Simulation summary

Q: What does PBEsol on HSE06 geometries give for a Mo interstitial in wurtzite gallium mononitride [#186] (charge +3, spin 3/2, about Cs symmetry, nucleus: Ga with 4 N at 1.93 to 2.00 Å, 3.68 Å from the atom with the most spin, mean of 2 alike)?
A: The ⁶⁹Ga quadrupole coupling constant is 14.8 MHz and the Voronoi spin population of the atom is 0.012 electrons.

Task: estimate the DFT-HSE06 result for a pair made of Ca at the Ga position and Ge at the Ga position in monoclinic gallium sesquioxide (charge +1, spin 1/2, on the Ga site with 4 O at a mean 1.84 Å and the Ga site with 6 O at a mean 2.00 Å, about C1 symmetry, nucleus: Ga with 6 O at 1.93 to 2.07 Å, 2.07 Å from the atom with the most spin).
Answer: ⁶⁹Ga quadrupole coupling constant 14.8 MHz, η_EFG 0.83, Voronoi spin population of the atom -0.005 electrons, s-orbital spin population in the atom's PAW sphere -0.003 electrons and p-projected spin magnetization within the atom's PAW sphere -0.005 electrons